Calculated properties

Compound, Space group, System, Theory, Remark, Result
interstitially incorporated O2 molecule in amorphous indium-zinc oxide (In:Zn molar ratio of 1:2), -, -, HSE06 (relaxed in HSE06), "a learned potential made the glass; not checked against measurements, and a related check on crystals missed", s.d. of the 0/-2 charge transition level (CTL) among sites beside voids 0.21 eV; s.d. of the 0/-1 charge transition level (CTL) among sites beside voids 0.36 eV
Ti(CH3)2/Ti5Si3(0001) with mixed Si/Ti termination, -, -, rev-vdW-DF2, the program warned about an electronic state, Bader charge on the adsorbate (net) 0.13 e; adsorption-induced work function change at a coverage of one adsorbate per 1.44 nm² -0.43 eV; ω_max of the adsorbate (harmonic) 2937 cm-1
"Si(GeH3)3-H + H2O2 + NH3 in water, oxidation at the Si-H bond (cluster model of SiGe)", -, "3 extra explicit H2O, preassociated etchant at 1 mol/L, multistep oxidation", ωB97M-V/SMD//B3LYP-D4, "this method missed its lab check; probably too high, as this functional overestimates saddles with a long O-O bond", Gibbs free energy of activation ΔG‡ at 25 °C for the greatest climb from the reactants or any previously reached minimum 121.5 kJ/mol; base-10 logarithm of the per-bond Eyring rate in s⁻¹ at 25 °C and a pre-associated etchant concentration of 1 mol L⁻¹ -8.5
hexagonal GaN, -, "pair made of cadmium replacing gallium and manganese replacing gallium (Cd_Ga–Mn_Ga), charge 0, spin 3/2, about Cs symmetry, nucleus: Ga with 4 N at 1.94 to 1.97 Å, 3.17 Å from the atom with the most spin, mean of 2 alike", HSE06 hybrid DFT, -, ⁶⁹Ga nuclear quadrupole coupling eQV_zz/h 7.58 MHz; η 0.47; net unpaired spin inside the atomic Voronoi polyhedron 0.006 electrons; integrated s spin density inside the atomic PAW sphere 0.002 electrons; atomic p spin population ρp (PAW sphere) 0.003 electrons
OH-covered a-InGaZnO4 with 6.9 OH nm⁻², -, "reaction O-H* + O-GaEt2* → (O)2GaEt* + C2H6 (later ligand exchange; following O-H* + GaEt3 → O-GaEt2* + C2H6; the grafted Ga is bonded to two O of the surface), A = 1.16 nm² per surface cell", RPBE//r²SCAN+rVV10, r2SCAN+rVV10 missed its lab check on barriers; a higher saddle may lie on the way; a lower path may exist; one patch of a glass that a learned potential made, activation energy 1.69 eV; reverse reaction barrier relative to the adsorbed product state 0.58 eV
the reaction H2O* → OH* + H* on Ir(211) precovered with 1.6 acac per nm², -, "1.82 nm² cell, acac: acetylacetonate", rev-vdW-DF2, "this method missed its lab check on clean surfaces' barriers; the layer rearranges into a lower form than its reference; the layer has a lower arrangement that the search missed; counts from the reactant's rearranged layer; the top may be too high, as its layer is in a higher form than the reactant's; the search may have missed a lower arrangement of the layer", transition-state energy relative to the adsorbed reactant 0.77 eV
gaseous ZrOCl, -, name: chlorooxozirconium, G0W0@ωB97X-D3(BJ)//ωB97X-D3(BJ), not checked against measurements, "ionization energy of occupied level 1, counted from the highest, degenerate levels grouped 7.2 eV; ionization energy of occupied level 2, counted from the highest, degenerate levels grouped 11.0 eV; ionization energy of occupied level 3, counted from the highest, degenerate levels grouped 11.6 eV; ionization energy of occupied level 4, counted from the highest, degenerate levels grouped 11.6 eV; ionization energy of occupied level 5, counted from the highest, degenerate levels grouped 11.8 eV; ionization energy of occupied level 6, counted from the highest, degenerate levels grouped 12.1 eV"
polar orthorhombic HfO2, Pca21, "indium replacing hafnium (In_Hf), charge 0, spin 1/2, about C1 symmetry, nucleus: O with 3 Hf at 2.05 to 2.15 Å, 4.92 Å from the atom with the most spin", r²SCAN on HSE06 geometries, "a lower, rearranged state exists; the electron may be partly the host's own; in a test radical the isotropic part was over 25% off the all-electron value", "¹⁷O Fermi contact term -5.70 MHz; axial component of the ¹⁷O hyperfine tensor, (A∥ − A_iso)/2 -6.27 MHz"
the aqueous oxidation of the Si-H bond of Si(OSiH3)2(SiH3)-H (a cluster model of silicon's native oxide) by H2O2 with NH3, -, "3 further explicit waters, etchant at 1 mol/L, its parts already together, multistep oxidation", ωB97M-V/SMD//B3LYP-D4, "this method missed its lab check; the change with temperature is unreliable; probably too high, as this functional overestimates saddles with a long O-O bond", Gibbs free energy of activation ΔG‡ at 80 °C for the greatest climb from the reactants or any previously reached minimum 94.8 kJ/mol; base-10 logarithm of the per-bond Eyring rate in s⁻¹ at 80 °C and a pre-associated etchant concentration of 1 mol L⁻¹ -1.2
amorphous In-Ga-Zn oxide (In:Ga:Zn = 1:4:1), -, "O atom (bonded to 2 Ga and 1 Zn at 1.82 to 2.06 Å), defect-free, quenched sample 5", HSE06 on r²SCAN geometries, such values missed their lab check; a learned potential made the glass, nuclear quadrupole coupling constant C_Q of ¹⁷O 4.95 MHz
In2O3 with an amorphous structure, -, "O atom (bonded to 3 In; 3.65 Å from the defect) at an O vacancy (charge +2; the missing O was bonded to 4 In; nearest metals In at 2.3 Å, In at 2.5 Å, In at 2.5 Å, In at 2.7 Å and In at 3.7 Å)", HSE06 on r²SCAN geometries, such values missed their lab check; a learned potential made the glass, nuclear quadrupole coupling constant C_Q of ¹⁷O 5.24 MHz
reaction Ru(dmpd)2* → Ru(CH3C(CH)CHC(CH2)CH3)(dmpd)* + H* on Ru(0001) precovered with 10.1 H per nm², -, "1.59 nm² cell, dmpd: 2,4-dimethylpentadienyl", harmonic transition-state theory on r²SCAN+rVV10//rev-vdW-DF2, "the same calculation in rev-vdW-DF2 missed its lab check on clean surfaces' barriers; the search may have missed a lower arrangement of the layer; may be too fast, as any rise to the separated fragments isn't counted", log10 of the forward rate constant in s⁻¹ at 200 °C 10.6; log10 of the forward rate constant in s⁻¹ at 300 °C 11.1; log10 of the forward rate constant in s⁻¹ at 400 °C 11.5
reaction Rh(acac)(cod)* → Rh(acac)* + cod* on Rh(111) precovered with 5.1 O per nm², -, "1.57 nm² cell, acac: acetylacetonate, cod: 1,5-cyclooctadiene", RPBE//rev-vdW-DF2, "the barrier may be far too high, as the path may not begin at the reactant's lowest pose; the clean surface's value is doubtful; only an estimate, as no saddle converged; it binds differently on the clean surface", "ΔEa,app (covered − clean), with gas-phase reference states 1.18 eV"
"AlN:Ca,Hf (16.7 and 16.7 cat%, respectively), layered hexagonal structure with the layers fixed flat", -, "on a wurtzite-phase (0001) template at +2% epitaxial strain, single quasirandom Al32Ca8Hf8N48 supercell", r2SCAN meta-GGA, the same calculation in HSE06 missed its lab check, calculated VBM–CBM gap (counting any defect levels) 1.20 eV
gaseous Al(nPr)Cl2, -, name: dichloro(propyl)aluminium, binary-encounter-Bethe (BEB) theory on G0W0 levels//ωB97X-D3(BJ), not checked against measurements, "electron-impact ionization rate constant (Maxwellian EEDF, Te = 2 eV) 3e-16 m³/s; electron-impact ionization rate constant (Maxwellian EEDF, Te = 3 eV) 3.1e-15 m³/s; electron-impact ionization rate constant (Maxwellian EEDF, Te = 5 eV) 2.3e-14 m³/s; electron-impact ionization rate constant (Maxwellian EEDF, Te = 10 eV) 1.3e-13 m³/s"
amorphous indium-gallium oxide (1:5 In:Ga), -, "O atom (bonded to 3 Ga; 2.74 Å from the defect) at interstitial H (charge -1; as a hydroxyl; nearest metals Ga at 2.2 Å, In at 2.6 Å, Ga at 2.8 Å, Ga at 2.8 Å and Ga at 3.1 Å)", LAK on r²SCAN geometries, "such values missed their lab check; a learned potential made the glass; metals trap two of the electrons, and in HSE06 such forms are almost never as stable as charge +1; includes a lasting rearrangement of the glass", nuclear quadrupole coupling constant C_Q of ¹⁷O 5.12 MHz